DFT results

crystal  system  theory  height of its centre of mass above the sheet's mid-plane [Å]  in-plane radial distance r of the center of mass from the defect center [Å]  acute angle between the molecule's axis and the sheet's normal [degrees]  q_Bader(molecule) [e]  shortest distance from the molecule's H to the sheet's H [Å]  H-H bond length in the molecule [Å]
one H2 molecule on free-standing monolayer h-BN with a ten-atom hole (two fused rings) whose 8 rim atoms each carry one H  the relaxed defect's two sides differ, and one is called the upper, in its physisorption well on the upper side  r²SCAN+rVV10  1.75  0.20  55  0.00  2.53  0.744